DFT results

Crystal & Symmetry & Theory & ΔH_f [eV per atom] & measured \\
\hline
AgBi2FeS5 & P2/m & DFT (r2SCAN) & -0.38 & - \\
LaGd3O4Cl4 & Amm2 & DFT (r2SCAN) & -3.40 & - \\
Na6MnTe4 & P63mc & DFT (r2SCAN) & -1.04 & - \\
Hg3(AsO4)I & R3 & HSE06+D3 & -0.67 & - \\
CaYbO2 & R-3m & DFT (r2SCAN) & -3.19 & - \\
KPaF6 & R3 & DFT (r2SCAN) & -3.83 & - \\
LaNb3O6 & R-3 & DFT (r2SCAN) & -2.79 & - \\
NbO2 & I4_1/a & DFT (r2SCAN) & -2.79 & NbO2 (I): formation enthalpy = -794.96 kJ/mol (single crystal, 298.15 K, oxygen bomb calorimetry) \\
LuSc2Co & C2/m & DFT-PBEsol & -0.20 & - \\
Hf2TaB6 & P6/mmm & DFT-PBE & -0.90 & - \\
CsMgH3 & R-3m & DFT (r2SCAN) & -0.33 & - \\
YPd2Sn & Fm-3m & DFT-PBE & -0.87 & - \\
YIn2N3 & Cmc2_1 & DFT (r2SCAN) & -0.63 & - \\
Mg2CoFeO4 & Imma & r²SCAN+U & -2.18 & - \\
Zn2AuGaTe4 & P-42c & r²SCAN+rVV10 & -0.36 & - \\
KBeF3 & Pbcm & r²SCAN+rVV10 & -3.41 & - \\